Calculated properties

compound	functional	result
CoSi2/AlAs(001)	DFT-r2SCAN	specific interface energy γi 1.64 J/m^2
ZrN/SiGe(100)	DFT-r2SCAN	specific interface energy γi 1.59 J/m^2
Ho/CdSe(0001)	DFT-r2SCAN	specific interface energy γi -2.50 J/m^2
PdGe/GaSb(100)	DFT-r2SCAN	specific interface energy γi 0.536 J/m^2
Lu3Si5/CdZnTe2(110)	DFT-r2SCAN	specific interface energy γi 0.240 J/m^2
ZrSi/SiGe(110)	DFT-r2SCAN	specific interface energy γi 1.29 J/m^2
Tb/GaAs(110)	DFT-r2SCAN	specific interface energy γi -3.13 J/m^2
Bi/GaP(110)	DFT-r2SCAN	specific interface energy γi 0.808 J/m^2
Sc3Si5 on SiGe(001)	DFT-r2SCAN	specific interface energy γi 1.11 J/m^2
Rh/InP(100)	DFT-r2SCAN	specific interface energy γi -0.930 J/m^2
VSi2 on Ge(001)	DFT-r2SCAN	specific interface energy γi 1.64 J/m^2
Zr5Si3 on AlAs(001)	DFT-r2SCAN	specific interface energy γi 0.589 J/m^2
Ho/InAlP2(001)	DFT-r2SCAN	specific interface energy γi -2.97 J/m^2
YAs/Ga2AsSb(001)	DFT-r2SCAN	specific interface energy γi 0.798 J/m^2
Zr3Si2 on Ge(110)	DFT-r2SCAN	specific interface energy γi 0.627 J/m^2
Ag/Os metal–metal heterointerface	DFT-r2SCAN	excess energy per unit interface area 1.76 J/m^2; work of separation W_sep 2.37 J/m^2
Dy on SiGe(110)	DFT-r2SCAN	specific interface energy γi -1.94 J/m^2
RhSi on Si(110)	DFT-r2SCAN	specific interface energy γi 1.15 J/m^2
PdGe on Si(001)	DFT-r2SCAN	specific interface energy γi 0.534 J/m^2
PtGa2/AlSb(110)	DFT-r2SCAN	specific interface energy γi 0.540 J/m^2
LaSi2/Ge(110)	DFT-r2SCAN	specific interface energy γi 0.127 J/m^2
Cr on ZnTe(110)	DFT-r2SCAN	specific interface energy γi 1.96 J/m^2
Ho/CdZnTe2(001)	DFT-r2SCAN	specific interface energy γi -2.11 J/m^2
Cr/CdSe(10-10)	DFT-r2SCAN	specific interface energy γi 1.54 J/m^2